DFT results

When Sc5Hf3N8 (R-3m) is calculated with r2SCAN, the L* is 62, the CIELAB a* is 59, the b* coordinate in CIELAB colour space is 38 and the CIELAB chroma C* is 70.
When La8Bi5Te (I-4) is calculated with r2SCAN+rVV10, the size of the spin moment per lanthanum atom with spin-orbit interaction included is 0.21 μB and the total spin magnetic moment with spin-orbit coupling is 3.95 μB per formula unit.
When Hf2Ni4GaAl (P-3m1) is calculated with r2SCAN, the unsigned quadrupole coupling constant (QCC) of Ga is 46.5 MHz, the highest nuclear quadrupole resonance frequency of gallium is 23.3 MHz, the electric field gradient (EFG) Vzz at aluminum nuclei is 4.02 ×10²¹ V/m², the electric field gradient asymmetry η at the aluminum nucleus is 0.00, the unsigned quadrupole coupling constant (QCC) of Al is 14.3 MHz and the highest nuclear quadrupole resonance frequency of aluminum is 4.28 MHz.
We ran r2SCAN on Sr5Mg18Si13 (P-62m) and found that its partial DOS of Sr 4d states at EF per eV and Sr atom is 0.086 and its partial DOS of Si 3p states at EF per eV and Si atom is 0.061.
We ran r2SCAN on Ta3Nb4Pd (Pmmm) and found that its mean net atomic charge of Ta from Bader analysis is -0.04 e, its mean net atomic charge of Nb from Bader analysis is 0.34 e and its mean net atomic charge of Pd from Bader analysis is -1.24 e.
We ran r2SCAN on SrAgPdF6 (P-31c) and found that its Bader volume averaged over Ag sites is 18.6 Å3, its Bader volume averaged over Sr sites is 17.8 Å3, its Bader volume averaged over Pd sites is 13.1 Å3 and its Bader volume averaged over F sites is 14.2 Å3.
We ran r2SCAN+U on MnInF6 (P-1) and found that its width of the fully spin-polarized energy window below the VBM is 2.15 eV and its energy of the other spin channel's band edge above the conduction band minimum is 2.03 eV.
We ran r2SCAN+rVV10 on Rb2PbZn2S4 (C2/m) and found that its calculated band gap Eg is 1.84 eV.
When RbCu2RhCl8 (P-3) is calculated with r2SCAN+rVV10, the CBM effective mass is 5.20 m0.
When YNbO2(TeO3)2 (Cmce) is calculated with r2SCAN, the mean net atomic charge of Y from Bader analysis is 2.33 e, the mean net atomic charge of Nb from Bader analysis is 2.88 e, the mean net atomic charge of Te from Bader analysis is 2.41 e and the mean net atomic charge of O from Bader analysis is -1.25 e.
When Y2PdAl (P4/mmm) is calculated with r2SCAN, the occupation n_4d per Y atom is 2.0, the mean energy of the filled yttrium 4d states measured from the Fermi level is -2.14 eV, the occupation n_4d per Pd atom is 9.3, the mean energy of the filled palladium 4d states measured from the Fermi level is -3.18 eV, the occupation n_3p per Al atom is 2.3 and the mean energy of the filled aluminum 3p states measured from the Fermi level is -2.01 eV.
When LaNiCu2 (Cmcm) is calculated with r2SCAN, the absorptive part of the interband relative permittivity at 3 eV is 14 and the absorptive part of the interband relative permittivity at 5 eV is 6.3.
When Ag3PdF8 (C222) is calculated with r2SCAN, the hydrostatic bulk modulus is 21.4 GPa.
We ran HSE06 on Cd3Al2Si3O12 garnet and found that its calculated band gap Eg is 4.96 eV.
We ran r2SCAN shifted to the HSE06 gap on Li4YNp3Se8 (R-3m) and found that its calculated optical absorption onset relative to Eg is 0.04 eV, its lowest photon energy with direct absorption coefficient α_dir ≥ 10 μm⁻¹ is 1.96 eV, its optical absorption coefficient for vertical transitions at a wavelength of 589 nm is 15 per μm and its maximum theoretical PV efficiency for a 0.5-micrometer-thick absorber (direct absorption only) is 31.1 %.
When TlTiSnCl6 (C2/c) is calculated with r2SCAN+U+rVV10, the centroid of the occupied Sn 5s PDOS (E_VBM = 0) is -5.11 eV, the occupation n_5p per Sn atom is 1.3, the occupation n_3p per Cl atom is 5.4 and the centroid of the occupied Cl 3p PDOS (E_VBM = 0) is -3.27 eV.
We ran r2SCAN on CaAu2In (Fm-3m) and found that its DOS(EF) is 0.36 per eV per atom.
We ran r2SCAN on SrCo4Ga8 (I4/mmm) and found that its shortest Co–Co distance is 2.52 angstrom, its dNN(Co–Ga) is 2.53 angstrom and its dNN(Sr–Ga) is 3.02 angstrom.
When Li3LuBr6 (C2/c) is calculated with r2SCAN+rVV10 shifted to the HSE06 gap, the refractive index at 589 nm normal to the ab plane is 1.88, the refractive index n along [100] at λ = 589 nm is 1.89 and the index of refraction along b at a wavelength of 589 nm is 1.90.
We ran r2SCAN on MgVPd2 (P4/mmm) and found that its R at λ = 450 nm is 58 %, its R at λ = 550 nm is 62 %, its R at λ = 633 nm is 64 % and its R at λ = 650 nm is 65 %.
We ran HSE06 on CaCrF5 (C2/c) and found that its calculated band gap Eg is 5.18 eV.
We ran r2SCAN on Y3Hf3Rh9Si2 (P-62m) and found that its bandwidth of hyperbolic dispersion is 0.00 eV and its ⟨ε2^inter⟩ (800–2500 nm) is 37.
We ran r2SCAN+rVV10 on C16H14O2 (P2_1) and found that its valence-band separation Ev1 − Ev2 is 0.00 eV.
We ran r2SCAN+U on Nb2WO7F (Cmmm) and found that its plasma frequency ωp is 2.91 eV, its rms electron group velocity at EF is 4.75 ×10⁵ m/s, its resistivity–mean free path product (ρλ) is 31.6 ×10⁻¹⁶ Ω m², its lowest plasma frequency ωp is 0.71 eV, its plasma frequency along the direction where it is highest is 4.91 eV and its ρλ product along the best axis is 11.8 ×10⁻¹⁶ Ω m².